First-principles data

Ba₃Ga₂Al₃ (space group No. 194), r2SCAN-relaxed structure | PBEsol + Boltzmann transport with a constant mean free path (remark: the same calculation in r2SCAN missed its lab check; a component's sign depends on the scattering that is assumed) | ordinary Hall coefficient R0 at 295 K in a weak field parallel to a (negative for electron-like carriers): 10.2 ×10⁻¹⁰ m³/C | low-field ordinary Hall coefficient RH at 295 K for B ∥ c: 6.62 ×10⁻¹⁰ m³/C | direction-averaged ordinary low-field Hall coefficient RH at 295 K (negative for electrons): 9.00 ×10⁻¹⁰ m³/C
Y₃In₅ (space group No. 63), r²SCAN geometry, b < a < c setting | r²SCAN + Boltzmann transport with a constant relaxation time (remark: this method missed its lab check on Hall coefficients for a constant mean free path; the mean Hall coefficient's sign depends on the scattering that is assumed) | ordinary Hall coefficient R0 at 295 K in a weak field parallel to a (negative for electron-like carriers): -1.19 ×10⁻¹⁰ m³/C | normal Hall coefficient at 295 K (low field along b, negative for n-type conduction): -5.42 ×10⁻¹⁰ m³/C | low-field ordinary Hall coefficient RH at 295 K for B ∥ c: -5.59 ×10⁻¹⁰ m³/C | direction-averaged ordinary low-field Hall coefficient RH at 295 K (negative for electrons): -4.07 ×10⁻¹⁰ m³/C
full-Heusler LuPd₂Sn, r2SCAN-relaxed structure | r²SCAN + Boltzmann transport with a constant mean free path (remark: this method missed its lab check) | ordinary Hall coefficient R0 in the weak-field limit at 295 K (negative for electron-like carriers): 3.42 ×10⁻¹⁰ m³/C
MgCu2-type SrAl₂ (space group No. 227), r2SCAN-relaxed structure | LAK + Boltzmann transport with a constant relaxation time (remark: the same calculation in r2SCAN missed its lab check on Hall coefficients for a constant mean free path) | ordinary Hall coefficient R0 in the weak-field limit at 295 K (negative for electron-like carriers): 2.41 ×10⁻¹⁰ m³/C
SrIr₂B₂ (space group No. 70), structure optimized with r2SCAN, axes chosen so that c > b > a | r²SCAN+SOC + Boltzmann transport with a constant relaxation time (remark: the same calculation in r2SCAN missed its lab check on Hall coefficients for a constant mean free path; the mean Hall coefficient's sign depends on the scattering that is assumed; so anisotropic that a polycrystal's value can lie far from the mean) | ordinary Hall coefficient R0 at 295 K in a weak field parallel to a (negative for electron-like carriers): 17.2 ×10⁻¹⁰ m³/C | normal Hall coefficient at 295 K (low field along b, negative for n-type conduction): 0.716 ×10⁻¹⁰ m³/C | low-field ordinary Hall coefficient RH at 295 K for B ∥ c: -15.9 ×10⁻¹⁰ m³/C | direction-averaged ordinary low-field Hall coefficient RH at 295 K (negative for electrons): 0.684 ×10⁻¹⁰ m³/C
SrCdGe (space group No. 62), r²SCAN geometry, b < a < c setting | PBEsol + Boltzmann transport with a constant relaxation time (remark: the same calculation in r2SCAN missed its lab check on Hall coefficients for a constant mean free path; the mean Hall coefficient's sign depends on the scattering that is assumed) | ordinary Hall coefficient R0 at 295 K in a weak field parallel to a (negative for electron-like carriers): -5.11 ×10⁻¹⁰ m³/C | normal Hall coefficient at 295 K (low field along b, negative for n-type conduction): -2.80 ×10⁻¹⁰ m³/C | low-field ordinary Hall coefficient RH at 295 K for B ∥ c: 7.87 ×10⁻¹⁰ m³/C | direction-averaged ordinary low-field Hall coefficient RH at 295 K (negative for electrons): -0.016 ×10⁻¹⁰ m³/C
Li₂CdPb (space group No. 225), r2SCAN-relaxed structure | PBEsol + Boltzmann transport with a constant relaxation time (remark: the same calculation in r2SCAN missed its lab check on Hall coefficients for a constant mean free path; the mean Hall coefficient's sign depends on the scattering that is assumed) | ordinary Hall coefficient R0 in the weak-field limit at 295 K (negative for electron-like carriers): -0.126 ×10⁻¹⁰ m³/C
BaIr₂P₂ (space group No. 139), r2SCAN-relaxed structure | r²SCAN+SOC + Boltzmann transport with a constant relaxation time (remark: the same calculation in r2SCAN missed its lab check on Hall coefficients for a constant mean free path; a component's sign depends on the scattering that is assumed) | ordinary Hall coefficient R0 at 295 K in a weak field parallel to a (negative for electron-like carriers): 0.330 ×10⁻¹⁰ m³/C | low-field ordinary Hall coefficient RH at 295 K for B ∥ c: -1.25 ×10⁻¹⁰ m³/C | direction-averaged ordinary low-field Hall coefficient RH at 295 K (negative for electrons): -0.197 ×10⁻¹⁰ m³/C
LiMg₂Ga (space group No. 225) | PBEsol + Boltzmann transport with electron-phonon scattering (remark: the same calculation in r2SCAN missed its lab check on Hall coefficients for a constant mean free path) | ordinary Hall coefficient R0 in the weak-field limit at 295 K (negative for electron-like carriers): 3.97 ×10⁻¹⁰ m³/C | phonon-limited μH(295 K): 16 cm²/Vs
La2Ni2In (space group P4/mbm), r2SCAN structure | LAK + Boltzmann transport with a constant relaxation time (remark: the same calculation in r2SCAN missed its lab check on Hall coefficients for a constant mean free path; the mean Hall coefficient's sign depends on the scattering that is assumed) | ordinary Hall coefficient R0 at 295 K in a weak field parallel to a (negative for electron-like carriers): 0.566 ×10⁻¹⁰ m³/C | low-field ordinary Hall coefficient RH at 295 K for B ∥ c: -0.285 ×10⁻¹⁰ m³/C | direction-averaged ordinary low-field Hall coefficient RH at 295 K (negative for electrons): 0.282 ×10⁻¹⁰ m³/C
LuNiAl (space group P-62m), r2SCAN structure | PBEsol + Boltzmann transport with a constant relaxation time (remark: the same calculation in r2SCAN missed its lab check on Hall coefficients for a constant mean free path; a component's sign depends on the scattering that is assumed; so anisotropic that a polycrystal's value can lie far from the mean) | ordinary Hall coefficient R0 at 295 K in a weak field parallel to a (negative for electron-like carriers): 2.67 ×10⁻¹⁰ m³/C | low-field ordinary Hall coefficient RH at 295 K for B ∥ c: 1.14 ×10⁻¹⁰ m³/C | direction-averaged ordinary low-field Hall coefficient RH at 295 K (negative for electrons): 2.16 ×10⁻¹⁰ m³/C
D022 Al3V (space group I4/mmm), r2SCAN structure | r²SCAN + Boltzmann transport with a constant relaxation time (remark: this method missed its lab check on Hall coefficients for a constant mean free path; the mean Hall coefficient's sign depends on the scattering that is assumed) | ordinary Hall coefficient R0 at 295 K in a weak field parallel to a (negative for electron-like carriers): -110 ×10⁻¹⁰ m³/C | low-field ordinary Hall coefficient RH at 295 K for B ∥ c: -42.9 ×10⁻¹⁰ m³/C | direction-averaged ordinary low-field Hall coefficient RH at 295 K (negative for electrons): -88.0 ×10⁻¹⁰ m³/C
Zr₂Ni₂In (space group No. 127), r2SCAN-relaxed structure | r²SCAN + Boltzmann transport with a constant mean free path (remark: this method missed its lab check; so anisotropic that a polycrystal's value can lie far from the mean) | ordinary Hall coefficient R0 at 295 K in a weak field parallel to a (negative for electron-like carriers): 1.20 ×10⁻¹⁰ m³/C | low-field ordinary Hall coefficient RH at 295 K for B ∥ c: 8.65 ×10⁻¹⁰ m³/C | direction-averaged ordinary low-field Hall coefficient RH at 295 K (negative for electrons): 3.68 ×10⁻¹⁰ m³/C
Hf₃Ge₂ (space group No. 127), r2SCAN-relaxed structure | r²SCAN+SOC + Boltzmann transport with a constant relaxation time (remark: the same calculation in r2SCAN missed its lab check on Hall coefficients for a constant mean free path; a component's sign depends on the scattering that is assumed) | ordinary Hall coefficient R0 at 295 K in a weak field parallel to a (negative for electron-like carriers): -0.135 ×10⁻¹⁰ m³/C | low-field ordinary Hall coefficient RH at 295 K for B ∥ c: 3.48 ×10⁻¹⁰ m³/C | direction-averaged ordinary low-field Hall coefficient RH at 295 K (negative for electrons): 1.07 ×10⁻¹⁰ m³/C
La6Pd13Zn4 (space group Im-3m), r2SCAN structure | PBEsol + Boltzmann transport with a constant mean free path (remark: the same calculation in r2SCAN missed its lab check) | ordinary Hall coefficient R0 in the weak-field limit at 295 K (negative for electron-like carriers): 3.99 ×10⁻¹⁰ m³/C
Ni₂B (space group No. 140), r2SCAN-relaxed structure | r²SCAN + Boltzmann transport with a constant mean free path (remark: this method missed its lab check) | ordinary Hall coefficient R0 at 295 K in a weak field parallel to a (negative for electron-like carriers): 1.18 ×10⁻¹⁰ m³/C | low-field ordinary Hall coefficient RH at 295 K for B ∥ c: -1.03 ×10⁻¹⁰ m³/C | direction-averaged ordinary low-field Hall coefficient RH at 295 K (negative for electrons): 0.441 ×10⁻¹⁰ m³/C